Simulation summary

[r²SCAN] (112̄0)-oriented Cs₄PBr surface in R3̄m, no. 166, 6.2 Å film (remark: doubtful: it includes the strain energy of another functional's geometry): surface energy per unit area = 0.12 J/m2
[DFT-LDA] (0001)-oriented K₃P surface in P6₃/mmc, no. 194, 19.4 Å film: average nearest-neighbor distance = 3.209 Å, vertical distance between the film's topmost and bottommost nuclei = 17.95 Å, shortest nearest-neighbor distance = 3.165 Å
[rVV10] WMo3O12 in Pm, N substituting for O (site 10 of 12), 4.17% N: unit-cell parameter a = 3.929 Å, b-axis lattice constant = 3.736 Å, unit cell dimension c = 14.12 Å, d_avg (doped site to nearest atom) = 1.821 Å, ΔV_atom/V_atom = 0.490 %
[r²SCAN+D4] In2TeSe, sheet (remark: doubtful): VBM depth below vacuum = 5.84 eV
[r²SCAN] Ti₃VAl₂C₂ in P3m1, no. 156, Hf incorporated on the Ti sublattice (Hf_Ti) (site 3 of 3), 1 in 12: unit-cell parameter a = 3.019 Å, unit cell dimension c = 13.64 Å, average bond length at the dopant site (3 nearest neighbors) = 2.203 Å, ΔV_atom/V_atom = 1.304 %
[GGA-PBE] θ-Al2Cu in I4/mcm, (101) surface, 5.7 Å film: work function = 4.43 eV
[r²SCAN+D4] Li₂CuO₂ in Immm, no. 71, neutral Li on the Cu site (LiCu), 25-atom cell: calculated largest energy gap near the Fermi level = 1.075 eV, calculated energy separation between the highest filled and lowest empty states = 0.000 eV
[RPBE] WMo3N4 in P-6m2, neutral Mo-on-W antisite, 32-atom cell, from the pure elements (remark: doubtful: it includes the strain energy of another functional's geometry): formation energy E_f = -0.30 eV
[PET-OMAD-S (machine-learned potential)] ordered Nb₃Al₀.₅Ga₀.₅ in Pm3̄, no. 200: mean atomic volume = 16.9 Å³ per atom
[LAK] K3NaTa2Nb2O12 in P-4m2: calculated E_g = 2.39 eV
[GLLB-SC] Cd₂PI in P3m1, no. 156: electron effective mass m* = 0.14 m0
[GGA-PBEsol] (101̄0)-oriented 2H-ZnSe surface, 3.4 Å film: EA = 3.43 eV; vs measured: ZnSe (F-43m): electron affinity 4.09 eV (approximate value)
[WC] (112̄0)-oriented GaAl₄P₃As₂ surface in R3m, no. 160, 7.9 Å film (remark: doubtful: it includes the strain energy of another functional's geometry): surface energy per unit area = 0.89 J/m2
[PBE+D3(BJ)] TaWS₄ in P6̄m2, no. 187, neutral F interstitial (Fᵢ), 24-atom cell, from the pure elements: formation energy E_f = -0.27 eV
[PW91] HfPt2S6, sheet: VBM depth below vacuum = 6.18 eV
[r²SCAN] In2AlAs3 in I-4m2, (100) surface, 8.5 Å film: EA = 3.93 eV
[HSE] Ge4Se3Te, sheet (remark: doubtful: the k-mesh, or the interpolation on it, may be too coarse): calculated largest energy gap near the Fermi level = 1.270 eV, calculated energy separation between the highest filled and lowest empty states = 1.270 eV
[PET-OMAD-S+D3(BJ) (machine-learned potential)] WMoS2Se2 in Pm (remark: without LO-TO splitting): maximum zone-center phonon frequency (no LO-TO splitting) = 429 cm^-1
[PBE+D3(BJ)] (010)-oriented Al₂O₃ surface in Pnnm, no. 58, 9.7 Å film (remark: doubtful: it includes the strain energy of another functional's geometry): surface energy per unit area = 1.82 J/m2; vs measured: Al2O3 (phase not stated): mean surface energy 0.905 J/m² (polycrystal)
[rVV10] AlN in P6̄m2, no. 187: shear modulus (VRH average) = 48.69 GPa, Hill Young's modulus E_H = 123.9 GPa, single-crystal elastic constant C11 = 408.6 GPa, single-crystal elastic constant C12 = 228.2 GPa, single-crystal elastic constant C13 = 20.18 GPa, single-crystal elastic constant C33 = 27.94 GPa; vs measured: AlN (P63mc): shear modulus 131 GPa (ceramic, average over several tests, plate impact tests); AlN (phase not stated): Young's modulus 320 GPa (298 K, sintered engineering ceramic, bending)
[r²SCAN] In2AlP3 in Cc, (010) surface, 7.0 Å film: EA = 3.71 eV
[DFT-LDA] HfSnSe₃Te in Cm, no. 8, 2D sheet, 1 layer (remark: doubtful): work function = 5.66 eV
[rev-vdW-DF2] ordered In₀.₇₅Ga₀.₂₅Sb in P4̄3m, no. 215: mean atomic volume = 35.0 Å³ per atom
[GGA-PBEsol] BeCd₂Te₃ in Imm2, no. 44: unit-cell parameter a = 4.329 Å, b-axis lattice constant = 13.07 Å, unit cell dimension c = 6.269 Å, volumetric mass density = 5.773 g cm⁻³, average nearest-neighbor distance = 2.560 Å, average distance d_avg from Cd to the 4 nearest atoms = 2.797 Å